HSE06+BSE gives ZnZrO3 (space group R3c, No. 161) a refractive index at 589 nm including excitonic effects of 2.223.
PET-OMat-S (machine-learned potential) predicts that SrIrGaO6 (space group P312, No. 149) has a second-order elastic constant C44 of 36.12 GPa, a Voigt-Reuss-Hill Poisson ratio ν_VRH of 0.314, a longitudinal acoustic velocity (polycrystalline average) of 4.836 km s⁻¹, a transverse elastic wave velocity in the polycrystal of 2.518 km s⁻¹ and a Debye temperature derived from elastic moduli of 346.2 K.
WC predicts that HfNb2TiO8 (space group P2/m, No. 10) has a calculated band gap of 0.00 eV.
PET-MAD-S 1.6 (machine-learned potential) gives K2CdSiS4 (space group I-42m) a formation energy of -1.06 eV atom⁻¹.